Q: What does HSE06 give for the Zn–Zn complex (Zn_Ga–Zn_Ga) in IGZO (InGaZnO4) (P2/m) (Ga and Zn ordered in rows, charge -1, spin 1/2, about Cs symmetry, nucleus: In with 6 O at 2.16 to 2.21 Å, 3.28 Å from the atom with the most spin) (remark: the isotropic part lacks core polarization)?
A: The isotropic part of the ¹¹⁵In hyperfine interaction is -13.1 MHz and the b(¹¹⁵In) (A∥ = a + 2b) is -0.07 MHz.

Q: What does PBEsol on HSE06 geometries give for the vacancy–H complex (V_In–H_i) in bixbyite indium oxide (Ia-3) (charge -1, spin 1/2, on the In site with 6 O at a mean 2.19 Å, about C1 symmetry, nucleus: In with 6 O at 2.13 to 2.26 Å, 4.77 Å from the atom with the most spin) (remark: this charge is never the stable one; the isotropic part lacks core polarization)?
A: The isotropic part of the ¹¹⁵In hyperfine interaction is -46.3 MHz and the b(¹¹⁵In) (A∥ = a + 2b) is 2.64 MHz.